| crystal | space group | system | functional | remark | result |
|---|---|---|---|---|---|
| CuMg9O10 | C2/m | (113) face | r2SCAN+U+rVV10 | - | specific surface energy 1.17 J/m2 |
| Al4GeO8 | C2/m | - | HSE06 | - | calculated direct gap Eg^dir 6.01 eV; calculated Eg^SOC 5.95 eV |
| hexagonal Mg3BN3 | - | - | r2SCAN+rVV10 | - | magnetic moment 0.00 μB/atom |
| Sc2ZrO | Cmmm | (130) face | r2SCAN+rVV10 | - | specific surface energy 1.74 J/m2 |
| Zr4Os2C | Fd-3m | - | r2SCAN | - | formation enthalpy -0.58 eV per atom |
| tetragonal AgInS2 | - | - | the study of doping limits (r2SCAN, against HSE06's band edges) | - | E_pin(p-type) − E_VBM 0.08 eV; CBM energy minus n-type Fermi-level pinning energy -0.181 eV |
| NaB6 | Pm-3m | (211) face | PBEsol | - | specific surface energy 1.72 J/m2 |
| Zr4BN | Imma | - | PBEsol | - | compression modulus 127 GPa |
| La3Pd4In7 | C2/m | (112) surface | r2SCAN+rVV10 | - | workfunction 3.88 eV |
| rock-salt HfC | Fm-3m | (100) surface | learned potential, on a structure that it relaxed and DFT didn't | - | MLIP adsorption energy of CO at the MLIP-relaxed geometry, without DFT relaxation -1.07 eV |
| Mn2FeZnN | P4/mmm | neutral N vacancy | r2SCAN | - | change in net magnetic moment per vacancy 1.22 μB |
| Hf2ZnN | Cmcm | (150) face | RPBE | on (150) | RPBE activation energy for N2 dissociation from the gas phase 0.00 eV |
| Ba3FeSbO7 | Cmcm | - | r2SCAN+U | - | mass density 6.55 g/cm^3; formation energy ΔEcp relative to the most competing phases -32 meV atom⁻¹ |
| ordered InSb0.5P0.5 | I-42d | (110) face | r2SCAN | - | specific surface energy 0.55 J/m2 |
| Ni2ZnGe2 | P-3m1 | - | r2SCAN | - | compression modulus 138 GPa |
| RbPrTe4 | P4/nbm | - | r2SCANh | - | formation enthalpy -1.20 eV per atom |
| Hf3Ru3SnAs2 | P-62m | - | r2SCAN | - | magnetic moment 0.00 μB/atom |
| Y8TcSi7O28 | P1 | - | r2SCAN | the magnetic order is undecided | largest atomic magnetic moment 0.48 μB; saturation magnetic polarisation Js 0.02 T; min(E_non-FM) − EFM 0.0 meV per magnetic atom |
| La9Al3N2 | P-3m1 | - | r2SCAN | the magnetic order is undecided | magnetic moment 0.10 μB/atom |
| MoPt3Si4 | Pnma | - | PBEsol | - | mass density 11.28 g/cm^3; formation energy ΔEcp relative to the most competing phases -2 meV atom⁻¹; D(EF) 0.21 per eV per atom |
| V6GaSn | Pm-3 | (210) surface | r2SCAN | - | specific surface energy 2.10 J/m2 |
| RbNb4O6 | P4/mmm | - | r2SCAN | - | magnetic moment 0.00 μB/atom |
| NaTc3P2 | C2/m | - | r2SCAN | - | compression modulus 74 GPa |
| Ca2Pt2Sn | C2/c | (101) surface | r2SCAN+rVV10 | - | workfunction 3.53 eV |